Simulation summary

[r2SCAN+rVV10] SrPa2Se5 (strontium protactinium selenide) (I4/mcm): electronic density of states at the Fermi level N(EF) = 0.41 per eV per atom
[r2SCAN meta-GGA] SrPdAl intermetallic (P4/nmm): electronic density of states at the Fermi level N(EF) = 0.61 per eV per atom
[r2SCAN meta-GGA] Mg6NiPd5 intermetallic (Cmmm): electronic density of states at the Fermi level N(EF) = 0.33 per eV per atom
[r2SCAN meta-GGA] Mg5Au3Zn intermetallic (P63/mcm): electronic density of states at the Fermi level N(EF) = 0.30 per eV per atom
[r2SCAN meta-GGA] La4CoAl intermetallic (P21/m): electronic density of states at the Fermi level N(EF) = 0.97 per eV per atom
[r2SCAN meta-GGA] TaNb6Sb (tantalum niobium antimonide) (Amm2): electronic density of states at the Fermi level N(EF) = 0.74 per eV per atom
[r2SCAN meta-GGA] Sr3Pt4Ga4 intermetallic (Immm): electronic density of states at the Fermi level N(EF) = 0.50 per eV per atom
[r2SCAN meta-GGA] SrNiIrB2 (I-4m2): electronic density of states at the Fermi level N(EF) = 0.33 per eV per atom